| crystal | symmetry | case | functional | remark | ionization potential [eV] |
|---|---|---|---|---|---|
| Pt$_2$Sn$_2$Se$_5$S$_3$ | - | two-dimensional structure | LDA | doubtful: the reference from which the result counts may be unsound | 5.52 |
| SnCdS$_2$ | No. 160 | two-dimensional structure, 2 monolayers | revTPSS | doubtful | 6.21 |
| InBP$_2$ | No. 160 | (11$\bar{2}$0)-oriented surface, film 7.2 angstroms in thickness | r2SCAN+rVV10 | - | 5.18 |
| CdTeMoO$_6$ | No. 113 | two-dimensional structure, 1 ML | PBE+D3(BJ) | - | 8.07 |
| InS | P63/mmc | sheet, 3 layers | r2SCAN+rVV10 | - | 6.24 |
| Sb$_2$SeTe$_2$ | No. 160 | two-dimensional structure, 2 monolayers | HSEsol | doubtful | 5.74 |
| YNbO$_4$ (yttrium niobate) | No. 13 | (001)-oriented surface, film 10.5 angstroms in thickness | PBE0@PBE | - | 8.76 |
| AlGaMgO4 | R3m | (11-20) surface, 7.9 Å film | PBEsol | - | 5.80 |
| 1T-hafnium disulfide | No. 164 | two-dimensional structure, 1 ML | optB88-vdW | - | 6.78 |
| vacancy-ordered double perovskite rubidium hexachlorotitanate | No. 225 | (111)-oriented surface, film 11.8 angstroms in thickness | WC | - | 6.56 |
| Bi$_3$Tl$_2$Pt$_4$I$_3$ | No. 8 | two-dimensional structure, 1 ML | PBE+D3(BJ) | doubtful | 4.84 |
| BiSbSeTe2 | C2/m | sheet, 1 layer | PBE+D3(BJ) | - | 5.11 |